DFT results

| Compound | Case | Theory | Remark | Result |
|---|---|---|---|---|
| non-crystalline Si3N4 with 4.3 surface NH2 and 4.3 surface NH per square nanometer | bis(acetylacetonato)dioxomolybdenum adsorbed on a full inhibitor layer of acetylacetone (enol) (bound by Hacac + NH2* → C5H7O2* + NH3; 3.4 per nm²), 1.16 nm² cell, gas at 10 Pa | transition-state theory on HSE06-D3(BJ)//r²SCAN+rVV10 | not checked against measurements; crowded by its periodic images; one patch of a glass that a learned potential made; the slab has a lower form; with estimated vibrations | log10 of the equilibrium site occupancy (fraction of sites) by the intact molecule at 250 °C, neglecting reactions -4.9 |
| gaseous GaMe(OtBu) | name: (tert-butoxo)(methyl)gallium | B2GP-PLYP-D3(BJ)//ωB97X-D3(BJ) | not checked against measurements | vertical ionisation energy (VIE) 7.23 eV; AIE 6.22 eV; vertical electron affinity 0.94 eV; electron affinity E(optimized neutral) − E(optimized anion) 1.37 eV; VDE of the anion 1.64 eV |